DFT results

formula	symmetry	method	lowest ω_opt(Γ) (< 0 if imaginary) [cm⁻¹]
BiInN2	P4/mmm	PET-MAD-S 1.6 (machine-learned potential)	-159.4
Rb4RuS4	P-43m	PET-OMat-S (machine-learned potential)	35.20